* Au8In [C2/m]: HSE06 computed E_g 0.00 eV
* La₃NiInS₇ [#173]: GAM (remark: not the ground state) computed largest gap near E_F 0.623 eV, computed HOMO-LUMO gap 0.623 eV
* MnFeCo2Ni4 [P4/mmm], Ag substituting for Co (next to 4 Mn and 8 Ni), 1 in 8: PBEsol substitution energy E_sub 0.90 eV
* NbW [#65]: SevenNet-0 (machine-learned potential) atomic volume 17.1 Å³/atom
* MnPd₆Ni [#123]: PBEsol+DMFT largest screened d-shell local moment in the paramagnetic phase 4.163 μ_B, largest instantaneous d-shell moment m_inst 4.238 μ_B
* V₅Al₃ [#139]: r2SCAN+D3(BJ)-ATM average DOS within approximately ±0.2 eV of the Fermi level 0.767 states/eV per atom
* MnCd₇As₁₆ [#5], two solute atoms far from each other: PBEsol total magnetic moment per cell 9.989 μ_B, largest local spin magnetic moment μ_spin 4.212 μ_B, pair binding energy (negative = bound) 0.027 eV
* In8N3As5 [I-4m2]: HSEsol average DOS within approximately ±0.4 eV of the Fermi level 0.141 states/eV per atom
* Nb₄NiPt [#99]: PBEsol polycrystalline shear wave velocity 2.314 km/s, θ_D^el 308.2 K
* KNCO(112̄0) surface [#160], 12.5-Å-thick slab: HSE06 electron affinity 1.04 eV
* La₂TiIr₃Si₄ [#115], neutral Ir-site vacancy (5-fold site), 30-atom supercell, referenced to the pure elements: r2SCAN+SOC (remark: doubtful: it includes the strain energy of another functional's geometry) formation enthalpy 2.33 eV
* Cd₂HgSSe₂(112̄0) surface [#156], 4.3-Å-thick slab: r2SCAN+SOC VBM depth below vacuum 5.87 eV
* BaLaCuO₄ [#107]: HSE06 average DOS within approximately ±0.4 eV of the Fermi level 0.203 states/eV per atom
* sodium chromate(100) surface [#121], 13.8-Å-thick slab: r2SCAN+rVV10 electron affinity 3.90 eV
* Nb4NiInC2 [P-6m2], (11-20) surface, 4.7 Å film: HSE06 (remark: doubtful: it includes the strain energy of another functional's geometry) surface energy per unit area 2.42 J m-2
* Sn₂S₃Se [#156]: r2SCAN+D3(BJ) computed largest gap near E_F 1.026 eV, computed HOMO-LUMO gap 1.026 eV
* USiSe [#139]: PBEsol cell length a 3.851 angstrom, length of lattice vector c 15.87 angstrom, density 9.736 g/cm3, mean nearest-neighbor separation 2.789 angstrom, smallest interatomic separation 2.723 angstrom [observed: USiSe (tetragonal, P4/nmm): density = 8.98 g/cm³ (X-ray density)]
* PdNiIn₃(112̄0) surface [#164], 6.7-Å-thick slab: r²SCAN surface energy per unit area 0.98 J m-2
* LaCu₄AsP₂ [#129], neutral native Cu interstitial, calculated in a cell of 32 atoms: r²SCAN displacement d_max of the most displaced host atom 0.051 angstrom
* B20 NiSi [P213]: LAK average DOS within approximately ±0.4 eV of the Fermi level 0.319 states/eV per atom
* Hf₃Co₂Au₃ [#189]: PET-OMat-S (machine-learned potential) bulk modulus B 151 GPa
* WMoIrAg [#51]: PBEsol minimum optical phonon frequency ω_min at the Γ point (imaginary modes negative) 78.29 cm-1
* CsTmS₂(112̄0) surface [#166], 4.0-Å-thick slab: SevenNet-0 (machine-learned potential) surface energy per unit area 0.37 J m-2
* NbW₂Mo₂S₁₀ [#8], nanosheet, 1L: r2SCAN+D3(BJ) enthalpy of formation -0.99 eV/atom
* RbPbTlBr6 [P312], (11-20) surface, 7.5 Å film: PBEsol+D3(BJ) VBM depth below vacuum 6.62 eV
* Ni₃Cu₇(110) surface [#12], 10.2-Å-thick slab: BEEF-vdW (remark: doubtful: it includes the strain energy of another functional's geometry) surface energy per unit area 1.75 J m-2
* HgMg₃Te₄ [#25]: r²SCAN atomic volume 34.2 Å³/atom
* Fe₃InSn₂ [#65]: r²SCAN (remark: not the ground state) average DOS within approximately ±0.4 eV of the Fermi level 0.483 states/eV per atom, spin polarisation near the Fermi level -30.76 %, Voigt–Reuss–Hill shear modulus 58.80 GPa, Young's modulus (Voigt–Reuss–Hill average) 145.2 GPa, largest local spin magnetic moment μ_spin 2.491 μ_B, Poisson's ratio (Voigt–Reuss–Hill average) 0.235
* Y₂VO₅ [#15], Ca at the vanadium position, 1 out of 4: revM06 computed HOMO-LUMO gap 4.850 eV, total magnetic moment per cell 1 μ_B, largest local spin magnetic moment μ_spin 0.983 μ_B
* V₃W₃N₄ [#99], neutral N-site vacancy (site 3 of 4), calculated in a cell of 40 atoms: HSE06 average DOS within approximately ±0.4 eV of the Fermi level 0.365 states/eV per atom
* SrMg₂F₆ [#162]: PET-MAD-S 1.6+D3(BJ) (machine-learned potential) Voigt–Reuss–Hill shear modulus 36.75 GPa, Young's modulus (Voigt–Reuss–Hill average) 95.25 GPa, elastic stiffness c11 132.1 GPa, elastic stiffness c12 59.49 GPa, elastic stiffness c13 56.17 GPa, elastic stiffness c33 100.1 GPa
* TaWMo₂(010) surface [#44], 4.5-Å-thick slab: HISS work function 4.60 eV